- O diffusion along the coincidence interface of Ru(0001) with β-Si3N4(0001), matched at 25:3 surface cells, rotated by 30°, Si3N4 strained by 2.6% and 2.6%: RPBE (remark: the same calculation in r2SCAN missed its lab check; an idealized interface) substitutional oxygen energy relative to the most stable oxygen state there 0.26 eV, interstitial oxygen energy relative to the most stable oxygen state there 0.00 eV